Calculated properties

BEEF-vdW on rev-vdW-DF2 geometries predicts that an ordered monolayer of the carboxylic acid C3H6O2 (R-COOH → RCOO* + H*, R = ethyl, H* on a surface anion) on clean AlN(101̄0) (remark: not checked against measurements; a small difference, which magnifies errors) has a reaction energy per additional molecule as coverage goes from 2.59 to 3.24 nm⁻² (negative if favourable) of -4.4 eV and a reaction energy per additional molecule as coverage goes from 3.24 to 4.32 nm⁻² (negative if favourable) of -2.5 eV.
DD-PBE0 on HSE06 geometries predicts that a Pd atom occupying a Zn lattice site in wurtzite ZnO in P6₃mc (charge +2, spin 1, about C3v symmetry, nucleus: O with 1 Pd at 2.01 Å and 3 Zn at 2.05 Å, 2.01 Å from the atom with the most spin) has a ¹⁷O Fermi contact term of -2.30 MHz, a ¹⁷O anisotropic hfi parameter (A∥ − a)/2 of 2.41 MHz, a ¹⁷O quadrupole coupling constant of -5.76 MHz and a ∫(ρ↑ − ρ↓) dV over the atom's Voronoi cell of 0.002 electrons.
r2SCAN on r2SCAN+rVV10 geometries predicts that a C atom (bonded to 2 H, N and C; one of 4 alike) of intact adsorbed Hf(NEtMe)4 on bare Pnma-NiSi(010) (shortest cell edge along b) (coverage 0.44 per nm²) (remark: the thin slab distorts; the surface is metastable, as it has a lower form) has a ground-state Bader charge of C of 0.42 e and a highest minus lowest initial-state C 1s core-level shift (CLS) among like atoms of 0.43 eV.
DD-PBE0 on HSE06 geometries predicts that Sn on Si's site next to interstitial Cu in alpha-quartz SiO2 in P3221 (charge +2, spin 1/2, about C1 symmetry, nucleus: Cu with 4 O at 1.87 to 2.22 Å, part of the defect and with the most spin) (remark: not checked against measurements) has a copper-63 quadrupolar coupling constant of -89.5 MHz.
r2SCAN on HSE06 geometries gives a Rh atom occupying a Ti lattice site in tetragonal SrTiO₃ in I4/mcm (charge +1, spin 1, about C1 symmetry) (remark: some of the distortion may be the host's own) a total net spin on oxygen atoms of 0.94 electrons, a total net spin on rhodium atoms of 1.06 electrons, a total net spin on strontium atoms of 0.01 electrons and a total net spin on titanium atoms of -0.01 electrons.
HSE06 hybrid DFT gives a N atom occupying an O lattice site next to an Y vacancy in cubic Y₂O₃ (charge -1, spin 1/2, on the Y site with 6 O at a mean 2.28 Å, about C1 symmetry, nucleus: Y with 6 O at 2.22 to 2.37 Å, 3.31 Å from the atom with the most spin) (remark: this charge is never the stable one; the isotropic part lacks core polarization) an isotropic part of the ⁸⁹Y hyperfine tensor of -1.10 MHz and an anisotropic ⁸⁹Y hyperfine parameter b (A∥ = a + 2b) of -0.39 MHz.
optB86b-vdW on r2SCAN geometries predicts that a K atom occupying a Ni lattice site in Ni₂Al₃ in P3̄m1 (remark: not checked against measurements) has a heat of solution of potassium (references: bulk K and bulk Ni) of 6.23 eV.
transition-state theory with Eckart tunneling on CCSD(T)//ωB97X-D3(BJ) gives SiHCl₃ + (CH₃)₃CNH₂ → SiHCl₂NHC(CH₃)₃ + HCl (gas-phase protonolysis) (remark: the same calculation in ωB97M-V missed its lab check on rates) a log10(k∞/cm³ molecule⁻¹ s⁻¹) at 100 °C of -20.6, a log10(k∞/cm³ molecule⁻¹ s⁻¹) at 200 °C of -19.6, a log10(k∞/cm³ molecule⁻¹ s⁻¹) at 300 °C of -18.9 and a log10(k∞/cm³ molecule⁻¹ s⁻¹) at 400 °C of -18.4.
r2SCAN on r2SCAN+rVV10 geometries predicts that a free-standing (111) film of 6 cation layers cut from monoclinic (P21/c) Hf0.5Zr0.5O2 (Hf and Zr in alternate planes, bare, doped with 1 Sr for Hf and 1 O vacancy per 49 Å² cell, dopants in the outermost cation layer) (remark: the same calculation in r2SCAN+rVV10 missed its lab check) has a Sr dopant segregation energy from the center of the film (negative favors segregation) of -2.161 eV per Sr.
LAK on r2SCAN geometries gives an O atom (bonded to 2 In and 2 Zn; 3.68 Å from the defect) at an O vacancy (charge +2; the missing O was bonded to 1 In, 1 Ga and 1 Zn; nearest metals In at 2.3 Å, Zn at 2.7 Å, Zn at 2.7 Å, Ga at 3.2 Å and Ga at 3.4 Å) in amorphous phase of In-Ga-Zn-O with 4:2:3 cation stoichiometry (remark: such values missed their lab check; a learned potential made the glass; includes a lasting rearrangement of the glass; the sign means little, as η is near 1) a ¹⁷O quadrupolar coupling constant C_Q of 1.54 MHz.
rev-vdW-DF2 predicts that CH₂OH(ads) on Ir(211) (1.6 CH3C5H4/nm² preadsorbed) (1.82 nm² cell) (remark: this method missed its lab check on clean surfaces; an adsorbed state may be short-lived; the clean surface's cell may differ in width) has a change in adsorbate binding energy from the clean surface (positive = weakened, negative = strengthened) of 0.24 eV.
r2SCAN with HSE06 band edges gives a Cl atom occupying an As lattice site in ordered Ga₀.₈₇₅Al₀.₁₂₅As in F4̄3m (an ordered alloy, on the 16e site with 4 Ga neighbours at a mean 2.46 Å) (remark: spin-orbit coupling matters here, and is left out) a (+2/0) defect level above the top of the valence band of 1.09 eV and a (+2/0) defect level below the bottom of the conduction band of 0.39 eV.
PBEsol on HSE06 geometries predicts that a Sc atom occupying a Hf lattice site next to a Si atom occupying a Hf lattice site in ordered Hf₀.₅Zr₀.₅O₂ in Pc (polar orthorhombic phase, Hf and Zr in alternate (001) planes, charge 0, spin 1/2, about C1 symmetry, nucleus: Si with 6 O at 1.76 to 1.88 Å, part of the defect, 1.76 Å from the atom with the most spin) (remark: a lower, rearranged state exists) has a ∫(ρ↑ − ρ↓) dV over the atom's Voronoi cell of -0.009 electrons.
rev-vdW-DF2 gives the reaction CO* → C* + O* on Al-terminated RuAl(100) precovered with 11.2 CO per nm² (1.07 nm² cell) (remark: not checked against measurements; an adsorbed state may be short-lived; the layer rearranges into a higher form than its reference, and a lower one may exist) an energy of reaction with all species adsorbed separately of 0.56 eV.
rev-vdW-DF2 predicts that an ordered monolayer of the phosphonic acid C12H27O3P (R-PO(OH)2 → RPO3H* + ½ H2, R = dodecyl) on bare Pd(111) surface (5.09 molecules per nm², 1 per cell) (remark: this kind of calculation missed its lab check; r2SCAN+rVV10's magnetism here may be an artefact) has a SAM thickness (uncoated surface's top atom to molecules' top atom, H atoms excluded) of 16.2 Å.
binary-encounter-Bethe (BEB) theory on Hartree-Fock orbitals with an ωB97M-V threshold gives gaseous Al(O)H (name: hydridooxoaluminium) (remark: this method missed its lab check) a peak value of the total electron ionisation cross-section Q_ion of 5.50 Å².
rev-vdW-DF2 predicts that cleavage of hydrogen from surface-bound CH₃CCH₂, with CH₃CCH and H both staying adsorbed, on NiAl(100) terminated by aluminum (remark: this method missed its lab check) has a transition-state energy relative to the adsorbed reactant of 0.51 eV.
RPBE//r2SCAN+rVV10 gives the ligand transfer F* + Hacac → acac* + HF, which hands acac to a top Ga atom (originally bonded to 3 N and 3 F) on GaN(0001), with three F for every four top Ga atoms (1.40 nm² cell) (remark: not checked against measurements; the polar slab has an unscreened field) an energy of the most stable bound state found, relative to the separated reactants of -1.46 eV.
PBEsol on r2SCAN geometries predicts that the recoil ejection of Mo from the surface of monolayer MoS₂ with O substituting for S at 8.6 per nm² (kick along the outward normal to the Mo atom, which has 3 Mo-S and 3 Mo-O bonds to the surface and lies 1.63 Å below the highest atom, 1.40 nm² cell at 0 K) (remark: not checked against measurements) has a frozen-geometry removal energy E_rem of neutral Mo of 14.75 eV.
HSE06 (partly with r2SCAN force constants) + T-matrix and Boltzmann transport predicts that a Ti atom occupying a C lattice site in 4H-SiC (4H polytype, hexagonal (h) C site, charge +1, 1 unpaired electron, Ti relaxed off the site, like an interstitial beside a vacancy, no free-carrier scattering, averaged over directions) (remark: the same calculation in r2SCAN missed its lab check on dopants that give free carriers; the defect's scattering is probably a little low; leaves out scattering by the defect's spin or reorientation; from a small supercell, whose images affect the defect strongly) has a lattice thermal conductivity (LTC) with 1 × 10^17 defects/cm^3 at room temperature of 469 W/(m·K), a κL at room temperature with 1 × 10¹⁸ defects/cm³ of 449 W/(m·K), a κph (T = 300 K, n_def = 1 × 10¹⁹ cm⁻³) of 342 W/(m·K) and a lattice heat conductivity for 1 × 10²⁰ defects per cubic centimetre at room temperature of 171 W/(m·K).
HSE06 hybrid DFT predicts that N on O's site next to Ti on Hf's site in HfO2 in Pca21 (charge 0, spin 1/2, on the O site with 3 Hf at a mean 2.10 Å, about C1 symmetry, nucleus: O with 3 Hf at 2.04 to 2.15 Å, 2.86 Å from the atom with the most spin) (remark: this charge is never the stable one; the electron may be partly the host's own) has an integrated p spin density inside the atomic PAW sphere of 0.014 electrons.
rev-vdW-DF2 gives an ordered monolayer of the thiol C11H24S (R-SH → RS* + ½ H2, R = undecyl) on bare Rh(111) surface (5.36 molecules per nm², 1 per cell) a count of tail torsion angles in the gauche state of 0 per cell, an average number of molecule–surface bonds of 3 per molecule and an average adsorbate–substrate bond length d(S–Rh) of 2.45 Å.
ωB97M-V/SMD//B3LYP-D4 gives the aqueous cleavage of the Ge-O bond of Ge(GeH3)2(OH)-OGeH3 (a cluster model of germanium's native oxide) by H2O2 (keeping its O-O bond) (3 further explicit waters, etchant at 1 mol/L, associative path) (remark: this method missed its lab check) an electronic part (gas phase) of the Gibbs activation barrier at 25 °C of -27.3 kJ/mol, a continuum solvation component of the Gibbs free energy barrier at 25 °C of 66.1 kJ/mol, a ΔZPE term of the free-energy barrier ΔG‡ at 25 °C of -8.3 kJ/mol, a thermal enthalpy component of the free energy barrier at 25 °C of -3.6 kJ/mol and a contribution of the entropy of activation to ΔG‡ at 25 °C (−TΔS‡) of 63.7 kJ/mol.
r2SCAN+rVV10 gives the etch step (*GeH)(*Si)2Si(OH) + H2O(g) + H2O(g) → (*Si)2Si(OH)2 + *GeH2 + H2O(g) (H2O breaking the Si-Ge dimer bond, with a second H2O as the proton's relay) on (2×1) Si₀.₅Ge₀.₅(100) with one hydrogen atom chemisorbed on each atom of the surface dimers (at the Si that starts bonded to O at 1.66, Si at 2.35, Si at 2.36 and Ge at 2.47 Å, whose 2.47 Å bond breaks, 1.22 nm² cell) (remark: its k-points omit Γ, so the gap may be too wide; one random arrangement of the alloy) a highest occupied level of the slab relative to the vacuum level before reaction of -4.98 eV, a LUMO level of the slab before the etch step (E_vac = 0) of -3.36 eV, a slab HOMO energy vs. vacuum after reaction, with any gas-phase product removed of -5.02 eV and a position of the slab's lowest empty electronic level after the step and loss of any gaseous product (vacuum level set to zero) of -3.30 eV.
PBE0-D3(BJ) on r2SCAN+rVV10 geometries gives the reaction Si-N + HBr → Si-Br + H-N of one molecule with one Si-N bond in amorphous SiOCN with 11% H (modelled as Si40O40N18C10H14) (at the bond with the lowest transition state found) (remark: barely checked against measurements; the glass is a bond-switching model; probably about 0.2 eV too low, to judge by coupled cluster on molecules; the attacked bond doesn't fully break) an activation energy relative to the molecule's lowest-energy state next to the bond of 0.50 eV.
r2SCAN meta-GGA predicts that an In atom (bonded to 5 O; 3.46 Å from the defect) at interstitial H (charge -1; as H on metal; nearest metals Zn at 1.6 Å, In at 2.0 Å, Zn at 2.4 Å, Zn at 2.6 Å and Zn at 3.2 Å) in amorphous In-Ga-Zn oxide (In:Ga:Zn = 5:1:6) (remark: such values missed their lab check, which had only other elements; a learned potential made the glass; usually not the lowest form at this charge; includes a lasting rearrangement of the glass; the sign means little, as η is near 1) has a ¹¹⁵In C_Q of -150 MHz and a quadrupole asymmetry parameter η of 0.96.
rev-vdW-DF2 gives an adatom of H on free-standing monolayer WSe2 (2H) under 2% biaxial compression (remark: the same atoms are lower as another defect; not checked against measurements) a binding energy of the free neutral atom to the sheet (positive if bound) of 0.48 eV.
r2SCAN meta-GGA gives B bound to the Ir vacancy in IrO₂ in P4₂/mnm (B next to 3 O, including the vacancy's formation, B taken from B2H6 with release of H2, removed Ir referred to the pure element) (remark: not checked against measurements) a solution energy without ZPE correction of -1.34 eV and a zero-point-corrected energy of solution ΔE_sol of -1.63 eV.
DFT (PBEsol) gives Mg solute at the (202̄1)[12̄10] symmetrical tilt grain boundary in hcp Ru (one solute atom per 0.72 nm²) (remark: only its sign in r2SCAN was checked against measurements) a Rice-Wang change in work of separation per solute atom, solute left in its as-cleaved position (negative if embrittling) of -1.08 eV.
HSE06 on r2SCAN geometries predicts that an O atom (bonded to 1 In and 3 Zn at 1.93 to 2.35 Å) in amorphous In-Zn oxide (In:Zn = 2:1) (defect-free, quenched sample 7) (remark: such values missed their lab check; a learned potential made the glass) has a ¹⁷O quadrupolar coupling constant C_Q of 0.54 MHz.
r2SCAN meta-GGA predicts that interstitial O near the interface of amorphous HfO2 on amorphous InGaZnO4 (3.2 Å into the amorphous HfO2 from interface 2, bonded to 1 Hf + 1 O at charge +2, bonded to 1 Ga + 2 In + 1 Zn at charge -2, Fermi level at the VBM of amorphous InGaZnO4, against O2 molecules) (remark: one site in one model; its depth differs with its charge; not checked against measurements) has a formation energy of the +1 charge state of 0.80 eV.
r2SCAN+rVV10 predicts that Pca2₁ Hf₀.₅Zr₀.₅O₂ with Ba on 6.25% and W on 6.25% of the cation sites (stress-free, one quasi-random Hf14Zr14Ba2W2O64 cell, single domain, axis 1 the long one and 3 along the polarization as counted from fluorite) (remark: not checked against measurements) has an effective piezoelectric coefficient d33,f of a clamped film along c of -7.10 pm/V.